Computed values

Compound & Functional & Remark & Electron barrier height [eV] & Hole barrier height [eV] \\
\hline
cubic Ir(111) contact on cubic BaS(100) & r²SCAN+rVV10 with HSE06 band edges & this method failed a lab check: a barrier's change between two metals on one substrate & 0.887 & 2.18 \\